{"formula": "Ru2TaGe", "sg": "Fm-3m, #225", "xc": "DFT (LDA)", "N(E) within ~0.2 eV of EF [states/eV per atom]": 1.376, "average Fermi velocity [10⁵ m/s]": 2.015}
{"formula": "Mg2SrCs2S4", "sg": "C2/m, #12", "xc": "DFT-HSE06", "computed energy gap [eV]": 3.74}
{"formula": "ZnCa2O2ClBr", "sg": "I4mm, #107", "xc": "vdW-DF-C09", "me* [m0]": 0.72}
{"formula": "cubic stannous telluride", "case": "-2.25% uniaxial strain parallel to [001]", "xc": "PET-MAD-S 1.6 (machine-learned potential)", "lowest optical phonon frequency at Γ (imaginary shown as negative) [cm⁻¹]": 15.37}
{"formula": "BaSr3S4", "sg": "P4/mmm", "xc": "TASK", "computed energy gap [eV]": 3.82}
{"formula": "anhydrite II (anhydrous calcium sulfate)", "case": "+1.6% uniaxial strain parallel to [100]", "xc": "DFT-r2SCAN", "total energy per atom referenced to zero strain [meV per atom]": 1.203, "uniaxial stress (+ tensile, − compressive) [GPa]": 1.840}
{"formula": "LiAuPtTi", "sg": "I-4m2, #119", "case": "in the unit cell of TiPtAuCu", "xc": "DFT-PBEsol", "remark": "without LO-TO splitting", "ω_max(Γ) [cm⁻¹]": 456}
{"formula": "Al2Zn2Sr", "sg": "P4/mmm, #123", "xc": "WC", "average volume per atom [Å³ per atom]": 20.0}